[PBEsol on HSE06 geometries] m-HfO2, nitrogen–titanium complex (N_i–Ti_Hf), charge 0, spin 1/2, about C1 symmetry, nucleus: Ti with 7 O at 1.94 to 2.54 Å and 1 N at 2.04 Å, part of the defect, 2.04 Å from the atom with the most spin (remark: transition-metal guests' couplings missed their lab check; this charge is never the stable one; much of the isotropic part may be the PAW potential's error; the orbital term is left out, and may be large): isotropic ⁴⁷Ti hyperfine coupling a = 1.98 MHz
[HSE06-D3(BJ)//r2SCAN+rVV10 with a CCSD(T) cluster correction] β-Si3N4(0001) with 6.0 × 10¹⁴ OH/cm² and 6.0 × 10¹⁴ NH/cm², etch step (*N)2Si(OH)2 + H2O(g) → (*N)Si(OH)3 + *NH (H2O breaking the Si-N back bond; once the site has reacted with 1 H2O; the site also has a dative bond to *NH2), 1.50 nm² cell (remark: not checked against measurements; includes the relief of any strain from the step before; other bonds change too; the surface is metastable, as it has a lower form): reaction energy (from the separated reactants to the product) = -1.57 eV
[r2SCAN on HSE06 geometries] zincite (ZnO), copper–aluminum complex (CuZn–AlZn), charge +1, spin 1/2, about Cs symmetry, nucleus: O with 1 Al at 1.77 Å, 2 Zn at 2.01 to 2.02 Å and 1 Cu at 2.18 Å, 2.18 Å from the atom with the most spin (remark: in a test radical the isotropic part was over 25% off the all-electron value): isotropic ¹⁷O hyperfine coupling a = 0.84 MHz, axial ¹⁷O hyperfine coupling b (A∥ = a + 2b) = -2.07 MHz
[r2SCAN+rVV10] amorphous Al2O3 surface at a coverage of 7.2 OH per nm², Si atom (in Cl5Si2; bonded to 2 Cl and Si, and to O of the surface) of the adsorbed product of the step O-H* + Si2Cl6 → O-Si(SiCl3)Cl2* + HCl (SiCl3 = trichlorosilyl), coverage 0.90 per nm² (remark: one small patch, and a learned potential made the glass; the surface is metastable, as it has a lower form; the product may have lower forms): shortest bond length Si-Cl = 2.05 Å, longest bond length Si-Cl = 2.07 Å, bond length Si-Si = 2.35 Å, bond length Si-O (to the surface) = 1.57 Å, height above the adsorbate-free surface's top heavy atom = 0.7 Å